DFT results

transition-state theory on PBEsol with r2SCAN+rVV10's prefactor run on individual Ir adatom at the Re(0001) B-step with triangular microfacets (remark: the same calculation in r2SCAN+rVV10 missed its lab check on barriers; the prefactor is assumed, and may be tenfold off) finished: k_ex,down per path (T = 25 °C) = 1100 s⁻¹, k_ex,down per path (T = 100 °C) = 84000 s⁻¹, k_ex,down per path (T = 250 °C) = 1.2e+07 s⁻¹, k_ex,down per path (T = 400 °C) = 1.9e+08 s⁻¹
r2SCAN on HSE06 geometries run on monoclinic ZrO2 in P21/c, Mo on Zr's site, charge +1, spin 1/2, about C1 symmetry, nucleus: Mo with 7 O at 1.88 to 2.31 Å, part of the defect and with the most spin (remark: transition-metal guests' couplings missed their lab check; the orbital term is left out, and may be large) finished: isotropic hyperfine coupling constant a_iso of ⁹⁵Mo = 79.9 MHz, anisotropic ⁹⁵Mo hyperfine constant b (A∥ = a + 2b) = -32.2 MHz
PBEsol ΔSCF on r2SCAN+rVV10 geometries run on bare Al(111), N atom (bonded to N, and to 3 Al of the surface) of intact adsorbed N2O, coverage 0.91 per nm² (remark: not checked against measurements; at best metastable, as a reacted form is lower) finished: N 1s XPS BE shift (ref. N bonded to N in N2O gas, adsorbate-free surface WF added) = -6.21 eV
r2SCAN+rVV10 run on SiOₓ (amorphous, x = 1.75, cell formula Si40O70), reaction Si-Si + NH3 → Si-NH2 + H-Si of one molecule with one Si-Si bond, at one 2.3 Å bond picked for a low product, with the attacked Si bonded to 3 O and 1 Si, and the leaving Si to 3 O and 1 Si at angles of 110°, 110° and 111° to the bond, at the transition state (remark: the glass is a bond-switching model; other bonds change too) finished: imaginary frequency (rest of the glass fixed) = 1162 cm-1, interatomic distance between the attacked and leaving silicon atoms = 2.56 Å, distance of the molecule's nitrogen atom from the attacked silicon atom = 1.79 Å, N(molecule)–H(transferred) distance = 1.51 Å, distance of the transferred hydrogen atom from the leaving silicon atom = 1.79 Å
HSE06 run on beta-Si3N4 in P63/m, Mg on Si's site next to Si on N's site, charge -2, spin 1/2, on the N site with 3 Si at a mean 1.74 Å, about Cs symmetry, nucleus: Si with 4 N at 1.75 to 1.76 Å, 2.83 Å from the atom with the most spin (remark: the isotropic part lacks core polarization) finished: Si-29 contact hyperfine constant = 10.3 MHz, ²⁹Si anisotropic HFCC A_aniso (A∥ = A_iso + 2A_aniso) = -1.30 MHz
LAK on r2SCAN geometries run on amorphous In-Ga-Zn-O (In:Ga:Zn = 2:1:3), In atom (bonded to 5 O; to 6 O without the defect; 2.60 Å from the defect) at an O vacancy with one H 2.6 Å away (charge -1; as H on metal; the missing O was bonded to 3 In and 1 Zn; the metals nearest to the vacant site are In at 1.8 Å, Zn at 2.3 Å, In at 2.3 Å, In at 2.6 Å and Zn at 2.8 Å) (remark: such values missed their lab check, which had only other elements; a learned potential made the glass; it may ionize in a larger cell; metals trap two of the electrons, and in HSE06 such forms are almost never as stable as charge +1) finished: ¹¹⁵In NQCC (C_Q) = 232 MHz
r2SCAN molecular dynamics run on Si0.5Ge0.5(100)-(2×1), with one H on each dimer atom, then modified (H replaced by Cl: 1.6 per nm²), recoil ejection of SiCl from the surface, kick along the outward normal to the group SiCl as a whole, which has 3 Si-Ge bonds to the surface and whose Si lies 1.94 Å below the highest atom, 1.22 nm² cell at 0 K, one trajectory after a recoil of 8.05 eV finished: kinetic energy of the SiCl centre-of-mass motion normal to the surface after 10.32 fs = 7.15 eV, kinetic energy of the SiCl centre-of-mass motion normal to the surface after 23.74 fs = 4.93 eV, kinetic energy of the SiCl centre-of-mass motion normal to the surface after 36.57 fs = 3.34 eV, kinetic energy of the SiCl centre-of-mass motion normal to the surface after 54.17 fs = 2.32 eV, kinetic energy of the SiCl centre-of-mass motion normal to the surface after 73.97 fs = 1.64 eV, kinetic energy of the SiCl centre-of-mass motion normal to the surface after 98.17 fs = 1.13 eV
ωB97X-D3(BJ) run on gas-phase protolysis Hf(N(CH3)2)3Cp + N2H4 → Hf(N(CH3)2)2(NH2NH)Cp + HN(CH3)2 finished: activation entropy ΔS‡ at 298 K and 1 bar for the singlet pathway from isolated reactants = -215.9 J/(mol K), ZPE correction to the singlet barrier height measured from the isolated reactants = 1.3 kJ/mol
r2SCAN run on amorphous Ga2O3, O atom (bonded to 3 Ga; 3.71 Å from the defect) at an O vacancy (charge +2; the missing O was bonded to 3 Ga; nearest metals Ga at 1.9 Å, Ga at 2.1 Å, Ga at 2.4 Å, Ga at 3.5 Å and Ga at 3.5 Å) (remark: such values missed their lab check; a learned potential made the glass) finished: ¹⁷O QCC (C_Q) = 5.61 MHz, η (EFG) = 0.05
rev-vdW-DF2//r2SCAN+rVV10 run on H/InN(0001), with the reaction site excluded from the H coverage, reaction GaCH3(g) + NH2* → NH(GaH(CH3))* (insertion in a surface bond) at a surface In atom, H on three top atoms in four, a neighbouring In bears H, 1.30 nm² cell (remark: not checked against measurements; its electronic state is in doubt; the path was followed in a higher electronic state; the surface has already gained unpaired spins; the surface rearranged as it relaxed) finished: transition-state energy relative to the adsorbed state = 1.51 eV
PW6B95-D3(BJ)//ωB97X-D3(BJ) run on reactant complex of the gas-phase abstraction Cu(iPr-amd) + Cl → Cu(CH3CH(CH3)NC(CH2)NCH(CH3)CH3) + HCl, doublet; iPr-amd: N,N'-diisopropylacetamidinate (remark: not checked against measurements) finished: 298 K enthalpy referenced to the isolated reactants = -331.8 kJ/mol
transition-state theory with Eckart tunneling on ωB97M-V//ωB97X-D3(BJ) run on the gas-phase protolysis AlH2(CH3) + H2 → AlH3 + CH4 (remark: this method missed its lab check on rates) finished: log10 P_rxn (per collision, T = 100 °C, high-pressure limit) = -18.8, log10 P_rxn (per collision, T = 200 °C, high-pressure limit) = -15.7, log10 P_rxn (per collision, T = 300 °C, high-pressure limit) = -13.7, log10 P_rxn (per collision, T = 400 °C, high-pressure limit) = -12.2
r2SCAN run on NbN in Fm-3m, under a constant hydrostatic tension of 2 GPa, in tension along [111], other stresses relaxed, stress and strain counted from the hydrostatic state (remark: in r2SCAN the structure is unstable, or nearly so, even before it's strained) finished: volumetric strain at a tensile strain of 45% = 21.3 %, volumetric strain at a tensile strain of 47.5% = 23.1 %, volumetric strain at a tensile strain of 50% = 24.9 %, volumetric strain at a tensile strain of 52.5% = 26.6 %, volumetric strain at a tensile strain of 55% = 28.5 %, volumetric strain at a tensile strain of 57.5% = 30.3 %
r2SCAN run on alpha-germanium, Si_Ge–Li_i center, at the measured lattice, charge +1, C2v symmetry, atom: the defect's Li, with 9 Ge and 1 Si as neighbours finished: largest eigenvalue of the on-site force-constant matrix (all other atoms held fixed) = 3.30 eV/Å², on-site IFC (intermediate axis, other atoms fixed) = 3.17 eV/Å², on-site force constant along the softest direction (all other atoms fixed) = 3.15 eV/Å²
transition-state theory on PBE0-D3(BJ) run on the gas-phase reaction GaH2Me → GaH + CH4 (remark: not checked against measurements) finished: lg(k∞/s⁻¹) at T = 200 °C = -15.0, lg(k∞/s⁻¹) at T = 300 °C = -10.0, lg(k∞/s⁻¹) at T = 400 °C = -6.4
harmonic transition-state theory on RPBE//rev-vdW-DF2 run on reaction Rh(EtCp)(cod)* → Rh(cyclo[CH2CH2CHCHCH2CHCHCH])(EtCp)* + H* on Rh(211) precovered with 7.9 O per nm², 1.78 nm² cell, cod: 1,5-cyclooctadiene (remark: the layer rearranges into a higher form than its reference, and a lower one may exist; may be too fast, as any rise to the separated fragments isn't counted; the reactant is unbound in this method, so this means little) finished: decadic logarithm of the forward rate coefficient in s⁻¹ at 200 °C = -14.1, decadic logarithm of the forward rate coefficient in s⁻¹ at 300 °C = -9.6, decadic logarithm of the forward rate coefficient in s⁻¹ at 400 °C = -6.4
LAK on r2SCAN+rVV10 geometries run on 2H-stacked MoSe2 (P63/mmc) in which rhenium substitutes for 4.17% of the molybdenum atoms (impurity density 6.7×10²⁰ cm⁻³), bulk layered crystal, periodic array of neutral dopants, at the undoped r2SCAN+rVV10 lattice, no spin-orbit coupling (remark: not checked against measurements) finished: M_rms·V_cell for dopant scattering of electrons (q = 0.63 Å⁻¹, states 0.01 eV from E_c) = 21 eV Å³
BEEF-vdW on rev-vdW-DF2 geometries run on bare rutile TiO2(110), ordered monolayer of C6H6O (R-OH → RO* + H*, R = phenyl, H* on a surface anion), 3.49 molecules per nm², 2 per cell (remark: not checked against measurements; sensitive to the slab's thickness) finished: grafting energy per molecule from the vapour onto the ungrafted surface (favourable when negative) = -1.01 eV
RPBE//rev-vdW-DF2 run on reaction Cu(hfac)2* → Cu(hfac)* + hfac* on Al-terminated θ-CuAl2(001) precovered with 1.6 CH3CH(CH2)CH3 per nm², 1.83 nm² cell, hfac: hexafluoroacetylacetonate (remark: the surface itself rearranges; an adsorbed state may be short-lived; it may split as it lands; the layer has a lower arrangement that the search missed; the saddle has no imaginary mode on a rigid slab; the top lies below the separated reactants or products) finished: E_TS − E_IS, with the adsorbed reactant as initial state = -0.02 eV
RPBE run on H diffusion along the coincidence interface of Mo(110) with N-terminated wurtzite AlN(000-1), matched at 6:5 surface cells, rotated by 19.5°, AlN strained by 1.4% and -0.6% (remark: the same calculation in r2SCAN missed its lab check; an idealized interface) finished: segregation energy from the Mo lattice interior, most stable bulk site as reference (negative = stable segregation) = -0.52 eV
PBEsol on rescaled r2SCAN geometries run on TiC in Fm-3m, interstitial I, most stable site, I takes a site of C and pushes that atom out, I next to 6 Ti and 13 C, host C displaced off the lattice sites, I taken from I2 gas (remark: not checked against measurements; the small cell strains the interstitial, raising its energy) finished: dissolution energy neglecting zero-point vibrations = 8.98 eV, ΔE_sol (with r2SCAN ZPE correction) = 9.02 eV
r2SCAN run on zinc-blende InP in F-43m, P on In's site next to Se on P's site, charge +1, C3v symmetry, local vibrational mode: the highest of 5, 2-fold degenerate finished: fraction of the mode's kinetic energy localized on the defect's P atom = 0.46, weight in the mode's kinetic energy distribution (KED) of a single P at 2.27 Å from the defect P, highest of 3 such atoms = 0.17, E_kin(atom)/E_kin(mode) for P at 2.27 Å from the defect P (rank 2 of 3 such atoms, largest share first) = 0.17, weight in the mode's kinetic energy distribution (KED) of a single P at 2.27 Å from the defect P, 3rd highest of 3 such atoms = 0.17
ωB97X-D3(BJ) run on the gas-phase ligand exchange SnH3Cl + BH3 → SnH4 + BH2Cl finished: distance between the Sn and Cl atoms of the reacting bond in the first reactant = 2.32 Å, Sn–Cl Mayer bond order in the first reactant (reacting bond) = 0.94, Sn Hirshfeld charge (first reactant) = 0.45 e, B–H bond length (reacting bond, second reactant) = 1.20 Å, Mayer bond order of the reacting B-H bond in the second reactant = 0.98, net atomic charge of B in the second reactant from Hirshfeld analysis = 0.18 e
r2SCAN run on an extra Be atom in amorphous TiB2, relaxed from the largest voids, mean over sites (remark: not checked against measurements; a learned potential made the glass; the glass settled further at some sites) finished: solution energy relative to bulk Be = -0.01 eV